{"compound": "SrPoS3", "space_group": "Pna21, no. 33", "method": "r²SCAN+rVV10", "avg. Bader vol. (Sr) [Å^3]": 19.2, "avg. Bader vol. (Po) [Å^3]": 21.6, "avg. Bader vol. (S) [Å^3]": 30.8}
{"compound": "SrSc4S6", "space_group": "Cmcm, no. 63", "method": "DFT-r2SCAN", "avg. Bader vol. (Sr) [Å^3]": 17.7, "avg. Bader vol. (Sc) [Å^3]": 10.6, "avg. Bader vol. (S) [Å^3]": 27.1}
{"compound": "CaCo2GeP", "space_group": "I4mm, no. 107", "method": "DFT-r2SCAN", "avg. Bader vol. (Ca) [Å^3]": 12.5, "avg. Bader vol. (Co) [Å^3]": 12.8, "avg. Bader vol. (Ge) [Å^3]": 18.6, "avg. Bader vol. (P) [Å^3]": 18.3}
{"compound": "TlInSn2Cl8", "space_group": "P-1, no. 2", "method": "r²SCAN+rVV10", "avg. Bader vol. (Tl) [Å^3]": 30.6, "avg. Bader vol. (In) [Å^3]": 13.7, "avg. Bader vol. (Sn) [Å^3]": 23.8, "avg. Bader vol. (Cl) [Å^3]": 29.2}